Computed values

crystal	space group	theory	remark	E$_f$ [eV atom⁻¹]
monoclinic Li$_3$OsO$_4$	#12	r²SCAN+D3(BJ)	not the ground state; doubtful: it includes the strain energy of another functional's geometry	-1.80
Cs2Hg3Sn2S8	P-1	r2SCAN	-	-0.68
monoclinic Rb$_2$MnCu$_2$Te$_4$	#12	PBEsol	-	-0.43
RbKZnSi	Amm2	HSE06	-	0.00
orthorhombic V$_2$WSi$_6$	#21	HSE06	doubtful: it includes the strain energy of another functional's geometry	-0.47
orthorhombic TiNb$_5$Co$_{16}$Al$_2$	#69	SevenNet-0 (machine-learned potential)	-	-0.25
orthorhombic ordered Sc$_3$Te$_{0.5}$Se$_{0.5}$	#38	TM	-	-0.76
YAuSi	P-62m	HSE06	doubtful: it includes the strain energy of another functional's geometry	-0.87